According to r²SCAN, CrPd12Au3 in P4/mmm has a states at Fermi level with spin-orbit coupling of 1.40 per eV per atom.
According to r²SCAN, tetragonal Zr₂RuIr₃Si₄ in P-4m2, no. 115 has a states at Fermi level with spin-orbit coupling of 0.42 per eV per atom and a cohesive energy with spin-orbit coupling of 6.46 eV/atom.
According to r²SCAN, orthorhombic CaCo₂PtSi₂ in Imma, no. 74 has a states at Fermi level with spin-orbit coupling of 0.17 per eV per atom and a cohesive energy with spin-orbit coupling of 4.97 eV/atom.
At the r²SCAN level, tetragonal tin in I4₁/amd, no. 141 shows a states at Fermi level with spin-orbit coupling of 0.57 per eV per atom.
At the r²SCAN level, CsAuGa2 in Cmcm shows a states at Fermi level with spin-orbit coupling of 0.47 per eV per atom.
At the r²SCAN level, rhombohedral Sc₄CoNi₂Pt in R-3m, no. 166 shows a states at Fermi level with spin-orbit coupling of 0.45 per eV per atom and a cohesive energy with spin-orbit coupling of 5.02 eV/atom.
At the r²SCAN level, tetragonal YAuO in P4/nmm, no. 129 shows a states at Fermi level with spin-orbit coupling of 0.03 per eV per atom.
According to r²SCAN, tetragonal La₂RhAu₃Ga₄ in P-4m2, no. 115 has a states at Fermi level with spin-orbit coupling of 0.54 per eV per atom.
At the r2SCAN+rVV10 level, orthorhombic tungsten ditelluride in Pmn2₁, no. 31 shows a states at Fermi level with spin-orbit coupling of 0.12 per eV per atom.
According to r²SCAN, cubic ScRuPtIn in F-43m, no. 216 has a states at Fermi level with spin-orbit coupling of 0.14 per eV per atom.
At the r²SCAN level, orthorhombic CaLaSn₄ in Cmcm, no. 63 shows a states at Fermi level with spin-orbit coupling of 0.52 per eV per atom.
According to r²SCAN, SrAg4Au in F-43m has a states at Fermi level with spin-orbit coupling of 0.38 per eV per atom.
According to r²SCAN, CaIr2In3 in Cmcm has a states at Fermi level with spin-orbit coupling of 0.54 per eV per atom.
At the r²SCAN level, In8Ga2Bi in C2/m shows a states at Fermi level with spin-orbit coupling of 0.46 per eV per atom.
At the r²SCAN level, Sc2NiPtGa4 in Amm2 shows a states at Fermi level with spin-orbit coupling of 0.36 per eV per atom.
According to r²SCAN, orthorhombic Zr₃RhPt₂Zn₂Al in Amm2, no. 38 has a states at Fermi level with spin-orbit coupling of 0.57 per eV per atom and a cohesive energy with spin-orbit coupling of 5.22 eV/atom.
According to r²SCAN, Hf2Pd in I4/mmm has a states at Fermi level with spin-orbit coupling of 0.57 per eV per atom.
According to r²SCAN, tetragonal BaRhCuSb₂ in P4/nmm, no. 129 has a states at Fermi level with spin-orbit coupling of 0.59 per eV per atom.
According to r2SCAN+rVV10, monoclinic Ta₂Se₃ in C2/m, no. 12 has a states at Fermi level with spin-orbit coupling of 0.16 per eV per atom.
According to r²SCAN, hexagonal SrAuGe in P6₃/mmc, no. 194 has a states at Fermi level with spin-orbit coupling of 0.46 per eV per atom.
According to r²SCAN, hexagonal Y₃Mg₃IrCu₂ in P-62m, no. 189 has a states at Fermi level with spin-orbit coupling of 0.85 per eV per atom and a cohesive energy with spin-orbit coupling of 3.85 eV/atom.
At the r²SCAN level, tetragonal Ca₂Rh₄GeSb₃ in P-4m2, no. 115 shows a states at Fermi level with spin-orbit coupling of 0.46 per eV per atom.
According to r²SCAN, monoclinic NaMnHfS₄ in Cm, no. 8 has a states at Fermi level with spin-orbit coupling of 0.18 per eV per atom and a cohesive energy with spin-orbit coupling of 4.56 eV/atom.
According to r²SCAN, tetragonal HfMn₂B₂ in I4/mmm, no. 139 has a states at Fermi level with spin-orbit coupling of 0.50 per eV per atom and a cohesive energy with spin-orbit coupling of 5.51 eV/atom.
At the r2SCAN+rVV10 level, monoclinic AgCrTe₄ in P2/m, no. 10 shows a states at Fermi level with spin-orbit coupling of 0.33 per eV per atom.
At the r²SCAN level, hexagonal LaV₆Sn₆ in P6/mmm, no. 191 shows a states at Fermi level with spin-orbit coupling of 0.53 per eV per atom.
At the r²SCAN level, trigonal LaGdAu₂Ge₂ in P3m1, no. 156 shows a states at Fermi level with spin-orbit coupling of 0.15 per eV per atom.
According to r2SCAN+rVV10, monoclinic NaHf₂Te₄ in P2/m, no. 10 has a states at Fermi level with spin-orbit coupling of 0.36 per eV per atom.
According to r²SCAN, monoclinic Au₃In₄ in C2/m, no. 12 has a states at Fermi level with spin-orbit coupling of 0.34 per eV per atom.
According to r²SCAN, orthorhombic LaNi₃Pt₂ in Cmmm, no. 65 has a states at Fermi level with spin-orbit coupling of 0.66 per eV per atom and a cohesive energy with spin-orbit coupling of 5.24 eV/atom.
At the r²SCAN level, orthorhombic Cr₂CoIr in Pmm2, no. 25 shows a states at Fermi level with spin-orbit coupling of 0.67 per eV per atom and a cohesive energy with spin-orbit coupling of 4.49 eV/atom.
At the r²SCAN level, orthorhombic ZrTaGa₂ in Pnma, no. 62 shows a states at Fermi level with spin-orbit coupling of 0.41 per eV per atom.